Calculated properties

gaseous SiH3(CH2tBu), name: (neopentyl)silane by binary-encounter-Bethe (BEB) theory on Hartree-Fock orbitals with an ωB97M-V threshold (remark: not checked against measurements) → peak total electron-impact ionization cross section 17.3 Å², electron energy at the peak of the ionization cross section 72 eV
gaseous GeBr2I, name: dibromoiodogermyl radical by binary-encounter-Bethe (BEB) theory on Hartree-Fock orbitals with an ωB97M-V threshold (remark: not checked against measurements) → peak total electron-impact ionization cross section 15.9 Å², electron energy at the peak of the ionization cross section 58 eV
gaseous c-C3F6O, name: hexafluoropropylene oxide by binary-encounter-Bethe (BEB) theory on Hartree-Fock orbitals with an ωB97M-V threshold → peak total electron-impact ionization cross section 10.3 Å²
gaseous CoCl2(SMe2), name: dichloro(dimethyl sulfide)cobalt by binary-encounter-Bethe (BEB) theory on Hartree-Fock orbitals with an ωB97M-V threshold (remark: not checked against measurements; Hartree-Fock's electronic state may differ from DFT's) → peak total electron-impact ionization cross section 17.7 Å², electron energy at the peak of the ionization cross section 74 eV
gaseous RuO2I, name: iododioxoruthenium by binary-encounter-Bethe (BEB) theory on Hartree-Fock orbitals with an ωB97M-V threshold (remark: not checked against measurements; Hartree-Fock's electronic state may differ from DFT's) → peak total electron-impact ionization cross section 11.1 Å², electron energy at the peak of the ionization cross section 76 eV
gaseous SbS2, name: antimony disulfide by binary-encounter-Bethe (BEB) theory on Hartree-Fock orbitals with an ωB97M-V threshold (remark: not checked against measurements; its ionization threshold is unsure) → peak total electron-impact ionization cross section 11.7 Å², electron energy at the peak of the ionization cross section 56 eV
gaseous AlMe2(SMe), name: (methanethiolato)dimethylaluminium by binary-encounter-Bethe (BEB) theory on Hartree-Fock orbitals with an ωB97M-V threshold (remark: not checked against measurements) → peak total electron-impact ionization cross section 15.7 Å², electron energy at the peak of the ionization cross section 66 eV
gaseous AsH2I, name: iodoarsine by binary-encounter-Bethe (BEB) theory on Hartree-Fock orbitals with an ωB97M-V threshold (remark: not checked against measurements) → peak total electron-impact ionization cross section 10.2 Å², electron energy at the peak of the ionization cross section 54 eV